DFT results

Formula	Symmetry	System	Functional	Result
cubic NiSi2	Fm-3m	uniaxial [001] strain of +1.2%	PBEsol	mean density of states in a window of roughly ±0.2 eV centred on E_F 0.298 states/eV per atom; avg. Fermi velocity v_F 6.643 10⁵ m/s; E_strain 0.338 meV atom⁻¹; σ_uniaxial (tensile > 0) 0.945 GPa
orthorhombic ordered Sn0.4Si0.1Ge0.5	Imm2	uniaxial [010] strain of -1.5%	r2SCAN	cell volume per atom 27.0 Å³/atom